crystal; system; method; remark; result
Si(100)-(2×1), with one NH2 and one H on each dimer, and every NH2 on the same side of the row; "band of the Mo-Cl stretch of Cl bonded to Mo (mixed with the wag of NH2 bonded to Si; 2 modes per cell) at the reacting site after the step N-H* + MoO2Cl2 → N-MoO2Cl* + HCl, 1.2 nm² cell"; PBEsol; "not checked against measurements; the product may have lower forms; rough, from few k-points"; absolute IR intensity A per cell (E ∥ surface, both directions summed) 580 km/mol
α-cristobalite SiO2(101) with 4.9 single silanols per nm²; "band of the Si-O stretch of OH bonded to Hf and Si (mixed with the motion of the slab's own bonds; one mode per cell) at the reacting site after the step O-H* + HfCl4 → O-HfCl3* + HCl, 1.6 nm² cell"; PBEsol; "not checked against measurements; the product may have lower forms; less sure, as it couples to atoms that were held"; IR band intensity per simulation cell (electric field along the surface normal) 30 km/mol
β-Si3N4(0001) with NH2 and NH coverages of 6.0 and 6.0 nm⁻²; "band of the rock of CH2 bonded to C and N (mixed with the rock of CH3 bonded to C; the higher in wavenumber of 2 such; one mode per cell) at the reacting site after the step N-H* + Hf(NEtMe)4 → N-Hf(NEtMe)3* + HNEtMe, cell covering 1.5 square nanometres"; PBEsol; "not checked against measurements; the product may have lower forms; rough, from few k-points"; absolute IR intensity A per cell (E ∥ surface, both directions summed) 15 km/mol